According to r2SCAN+rVV10, one CO2 molecule in non-crystalline SiO2 (at the bottleneck of one simulation cell, within a ring of 9 Si and 9 O, centered 2.19 Å from the nearest atom of the unperturbed glass, shortest contact C···O 2.53 Å) (remark: a learned potential made the glass) has a hop length of 2.9 angstrom, a maximum displacement of any glass atom between the initial and final states of the hop of 0.4 angstrom, an energy barrier for that single jump from its higher-energy side at coarser settings of 0.18 eV and an energy barrier for that single jump from its lower-energy side at coarser settings of 0.83 eV.

According to r2SCAN+rVV10, one H2O molecule in porous organosilicate glass (SiCOH) with a CH3:Si ratio of 2:3 (Si27C18O45H54 model) (at one supercell's bottleneck, with a closest H–H contact of 2.36 Å and its centre 1.65 Å from the nearest atom of the empty host) (remark: the glass is a bond-switching model; a lower path may be missing) has a hop length of 3.5 angstrom, a maximum displacement of any glass atom between the initial and final states of the hop of 0.6 angstrom, an energy barrier for that single jump from its higher-energy side at coarser settings of 0.07 eV and an energy barrier for that single jump from its lower-energy side at coarser settings of 0.12 eV.